monoclinic ZrO2 (P21/c), Al on Zr's site next to Ta on Zr's site, in its lowest form at each charge | DD-r2SCAN (remark: its two charges lie on unlike sites or axes; not checked against measurements) | charge-state transition level (-/0) referenced to the VBM 5.22 eV | pressure coefficient of the energy separation from the VBM up to the (0/-1) level 21 meV/GPa | pressure coefficient of the (0/-1) transition level relative to the conduction band, as depth below the CBM -19 meV/GPa
corundum (aluminum oxide), defect pair of N on the O site and Zn on the Al site, in its lowest form at each charge | DD-r2SCAN (remark: not checked against measurements) | charge-state transition level (-/0) referenced to the VBM 3.10 eV | pressure coefficient of the energy separation from the VBM up to the (0/-1) level 0 meV/GPa | pressure coefficient of the (0/-1) transition level relative to the conduction band, as depth below the CBM 51 meV/GPa
interstitial Ti in amorphous AlN, mean over cells' lowest sites | r2SCAN+rVV10 on r2SCAN geometries (remark: not checked against measurements; a learned potential made the glass; an electronic state is unsure) | charge-state transition level (+/2+) referenced to the VBM 1.25 eV | charge-state transition level (0/+) referenced to the VBM 2.07 eV
silicon-I, defect pair of Ga at a substitutional site and Se at a substitutional site, in its lowest form at each charge | DFT (r2SCAN) | charge-state transition level (0/+) referenced to the VBM 0.61 eV | pressure coefficient of the energy separation from the VBM up to the (+1/0) level -6 meV/GPa | pressure coefficient of the (+1/0) transition level relative to the conduction band, as depth below the CBM -11 meV/GPa
ceria (cerium dioxide), Cr on the Ce site | r2SCAN with HSE06 band edges (remark: a charge may not be stable; less sure for a partly filled d or f shell; a lower state may be missing; r2SCAN misplaces the host's 4f levels; the carriers may be the host's own; the host's gap may be too narrow; this method missed its lab check) | charge-state transition level (2-/0) referenced to the VBM 3.42 eV | charge-state transition level (2-/0) under the CBM 0.21 eV
additional La atom in porous low-k organosilicate (SiCOH) containing two CH3 groups for every three Si, mean over cells' lowest sites | PBEsol on r2SCAN geometries (remark: not checked against measurements; the glass is a bond-switching model) | charge-state transition level (+/2+) referenced to the VBM 1.01 eV | charge-state transition level (0/+) referenced to the VBM 4.63 eV
alpha-gallium(III) nitride, defect pair of F on the N site and S on the N site, in its lowest form at each charge | DFT (r2SCAN) (remark: the pair may not be bound; its two charges lie on unlike sites or axes; not checked against measurements) | charge-state transition level (+/3+) referenced to the VBM 1.27 eV | pressure coefficient of the energy separation from the VBM up to the (+3/+1) level -8 meV/GPa | pressure coefficient of the (+3/+1) transition level relative to the conduction band, as depth below the CBM 43 meV/GPa
beta-Si3N4 (P63/m), Al on Si's site next to Si on N's site, on the N site with 3 Si neighbours at a mean 1.73 Å, net spin 0 μB at charge +2 and 1 μB at charge +1 | HISS (remark: it has rearranged away from the named sites; one charge is never the lowest (negative U); this method missed its lab check) | charge-state transition level (+/2+) referenced to the VBM 2.20 eV | charge-state transition level (+/2+) under the CBM 4.43 eV
S3SeZn4 (No. 215), P at an interstitial site, an ordered alloy | r2SCAN with HSE06 band edges (remark: a lower state may be missing; an unsure finite-size correction; a charge may not be stable; the host's gap may be too narrow) | charge-state transition level (2+/3+) referenced to the VBM 0.39 eV | charge-state transition level (2+/3+) under the CBM 2.64 eV
silicon carbodiimide nitride (Si2CN4) (No. 41), Cu on the C site | DD-RSH-CAM (remark: less sure for a partly filled d or f shell; the carriers may be the host's own; a charge may not be stable; this method missed its lab check) | charge-state transition level (3-/2-) referenced to the VBM 5.19 eV | charge-state transition level (3-/2-) under the CBM 2.27 eV
Si substituting for Se in free-standing monolayer GaSe | dielectric-dependent range-separated hybrid r2SCAN (remark: the defect holds the carrier little better than the perfect sheet does; such values missed their lab check) | charge-state transition level (+/2+) referenced to the VBM -0.32 eV | charge-state transition level (+/2+) under the CBM 4.06 eV | vacuum-aligned ε(+2/+1) -7.11 eV
MgZn3Se4 (P-43m), Ir on Mg's site, an ordered alloy | r2SCAN with HSE06 band edges (remark: spin-orbit coupling matters here, and is left out; less sure for a partly filled d or f shell; the host's gap may be too narrow) | charge-state transition level (+/2+) referenced to the VBM 0.45 eV | charge-state transition level (+/2+) under the CBM 2.19 eV | charge-state transition level (0/+) referenced to the VBM 0.97 eV | charge-state transition level (0/+) under the CBM 1.67 eV | charge-state transition level (-/0) referenced to the VBM 2.33 eV | charge-state transition level (-/0) under the CBM 0.31 eV
sphalerite zinc(II) selenide, Pt on the Zn site | DD-RSH-CAM (remark: spin-orbit coupling matters here, and is left out; less sure for a partly filled d or f shell) | charge-state transition level (0/+) referenced to the VBM 0.75 eV | charge-state transition level (0/+) under the CBM 2.33 eV | charge-state transition level (-/0) referenced to the VBM 1.95 eV | charge-state transition level (-/0) under the CBM 1.13 eV | charge-state transition level (2-/-) referenced to the VBM 2.74 eV | charge-state transition level (2-/-) under the CBM 0.34 eV
o-hafnia (No. 29), defect pair of Al on the Hf site and Ti on the Hf site, in its lowest form at each charge | hybrid DFT (HSE06) (remark: the pair may not be bound; not checked against measurements) | charge-state transition level (3-/2-) referenced to the VBM 5.31 eV | pressure coefficient of the energy separation from the VBM up to the (-2/-3) level 23 meV/GPa | pressure coefficient of the (-2/-3) transition level relative to the conduction band, as depth below the CBM -14 meV/GPa
Ge4SSe3 (No. 2), Sn on the S site, an ordered alloy | hybrid DFT (HSE06) (remark: a lower state may be missing; a charge may not be stable) | charge-state transition level (-/0) referenced to the VBM 0.80 eV | charge-state transition level (-/0) under the CBM 0.67 eV | charge-state transition level (2-/-) referenced to the VBM 0.85 eV | charge-state transition level (2-/-) under the CBM 0.62 eV
antiferroelectric PZO, K on the Pb site, on the 4h site with 8 O neighbours at a mean 2.73 Å | DD-RSH-CAM (remark: this method missed its lab check) | charge-state transition level (-/+) referenced to the VBM 0.60 eV | charge-state transition level (-/+) under the CBM 3.83 eV